crystal; system; theory; remark; electric quadrupole coupling constant C_Q of the O-17 nucleus [MHz]
amorphous InGaZnO4; "O atom (bonded to 3 In; 3.03 Å from the defect) at an O vacancy holding one H (charge +1; as H on metal; the missing O was bonded to 2 Ga and 1 Zn; nearest metals Ga at 1.8 Å, Zn at 2.0 Å, Ga at 2.8 Å, In at 2.9 Å and In at 3.4 Å)"; HSE06 on r2SCAN geometries; "such values missed their lab check; a learned potential made the glass; includes a lasting rearrangement of the glass"; 6.30